Q: What does r2SCAN meta-GGA give for Cs2NaP3O9 (space group P213, no. 198) (temperature: 300)?
A: The lattice thermal conductivity along c at 300 K by the Boltzmann equation in r2SCAN is 0.39 W/(m K).

Q: What does DFT (PBEsol) give for KZnGa3P4 (space group P3m1)?
A: The formation energy is -0.39 eV/atom.

Task: estimate the first-order quasi-harmonic phonons in HSE06 (with r2SCAN's k-mesh correction) result for ZnF2 (space group Pbcn, no. 60).
Answer: highest thermal expansion in any direction at 300 K by HSE06 15.5 10⁻⁶/K

Task: estimate the r2SCAN+rVV10 result for CdTe3 (space group C2/c, no. 15).
Answer: energy above competing phases 70 meV/atom

Task: estimate the r2SCAN meta-GGA result for ZrNiGe (space group Pnma, no. 62).
Answer: formation energy -0.82 eV/atom

Task: estimate the r2SCAN+D4 result for GeTe (space group Cmc21, no. 36).
Answer: density 5.79 g/cm³ and energy above competing phases 45 meV/atom
As measured, GeTe (rhombohedral, R3m) has a density of 6.19 g/cm³.

Task: estimate the r2SCAN meta-GGA result for Pb3ZnO4 (space group P-43n, no. 218).
Answer: magnetic moment 0.00 μB/atom

Q: What does r2SCAN meta-GGA give for LiMgTa2S4Cl (space group P-6c2)?
A: The magnetic moment is 0.00 μB/atom.

Task: estimate the r2SCAN meta-GGA result for Ag3Ge2Si3P6 (space group I-43m, no. 217).
Answer: shear modulus 44 GPa and Young's modulus 112 GPa

Task: estimate the r2SCAN+rVV10 result for CoSbS (space group P213).
Answer: density 7.21 g/cm³, energy above competing phases 17 meV/atom and cohesive energy 4.01 eV/atom
In the lab, CoSbS (P213) shows a density of 7.08 g/cm³ (ullmannite type, 298 K, high-pressure modification, X-ray density).

Q: What does r2SCAN meta-GGA give for Co4Pt5 (space group I4/mmm, no. 139)?
A: The volume is 13.6 Å³/atom.

Task: estimate the phonons alone in r2SCAN, at 300 K result for LaV2B6 (space group Immm, no. 71).
Answer: mean free path of electrons at 300 K in r2SCAN 7.8 nm